crystal & symmetry & functional & heat of formation [eV atom⁻¹] & expt. \\
\hline
K2O & P4/nmm & DFT-r2SCAN & -1.1 & K2O (crIII): formation enthalpy = -361.7 kJ/mol (298.15 K) \\